Simulation summary

compound; system; functional; ⁶⁹Ga quadrupolar coupling constant C_Q [MHz]; net unpaired spin inside the atomic Voronoi polyhedron [electrons]
gallium mononitride (GaN); V_Ga-B_Ga complex, charge 0, spin 3/2, about C1 symmetry, nucleus: Ga with 4 N at 1.92 to 1.95 Å, 5.44 Å from the atom with the most spin; r2SCAN on HSE06 geometries; 10.4; -0.007